Simulation summary

r2SCAN meta-GGA predicts that the Si-F complex formed by replacing two Cu atoms with one Si and one F in Cu (copper) [Fm-3m] (supercell of 108 sites, relaxed pair distance 4.34 Å, unrelaxed 4.37 Å, 1 shared host neighbour) (remark: this method missed its lab check on indium's pairs in Cu and Ag) has a binding energy (positive if they attract) of -0.010 eV.